1. Ba2PdCmO6 (Fm-3m): DFT-r2SCAN sizes of spin moments (with spin-orbit coupling, Cm) 5.29 μB, net spin moment (with spin-orbit coupling) 5.81 μB per formula unit
2. LiCu2UCl8 (P-1): r²SCAN+U sizes of spin moments (with spin-orbit coupling, Cu) 0.36 μB, sizes of spin moments (with spin-orbit coupling, U) 1.74 μB, net spin moment (with spin-orbit coupling) 0.91 μB per formula unit
3. Tl3V2Cl7 (Cmmm): r²SCAN+U+rVV10 sizes of spin moments (with spin-orbit coupling, V) 2.45 μB
4. KPbCoBr5 (C2/c): r²SCAN+U+rVV10 sizes of spin moments (with spin-orbit coupling, Co) 2.61 μB